LiLaPbP2 in Pmmm | PBEsol+D3(BJ) | electronic density of states near the Fermi level (within about 0.2 eV): 0.299 states/eV per atom
TiO2 in Fd-3m | PBE | density: 1.794 g/cm³ | average nearest-neighbour interatomic distance: 1.817 Å | a: 8.394 Å | avg. NN distance at the Ti site (4 neighbors): 1.817 Å; vs measured: TiO2 (rutile, P42/mnm): density 4.25 g/cm³
Al1 Ga3 O6 in Cm, -2.4% uniaxial strain along [010] | PBE | strain energy Es: 5.549 meV/atom | applied uniaxial stress (σ > 0 for tension): -6.826 GPa
Ge2 I1 N1, sheet | PBE | conduction band minimum below the vacuum level: 4.25 eV
BaSrTi2O6 in P4/mmm, -1% uniaxial strain along [001] | PBEsol | electron band mass: 0.56 m₀
Cu2 Ni1 Zn1 in P4/mmm, at 6 GPa | PBE | electronic density of states near the Fermi level (within about 0.2 eV): 0.270 states/eV per atom | average Fermi velocity: 6.486 10⁵ m/s
Bi2 Ge1 Te4, sheet | HSE03 | calculated E_gap: 0.63 eV
Al1 Ga1 In2 N4 in Pc, +1.6% biaxial strain in the (001) plane | PET-OMat-S+D3(BJ) (machine-learned potential) | strain energy Es: 7.152 meV/atom | average in-plane stress (tensile positive): 5.286 GPa